Calculated properties

natrite (sodium carbonate), +3.6% biaxial strain parallel to (100) by GGA-PBE => electron effective mass 0.61 m_e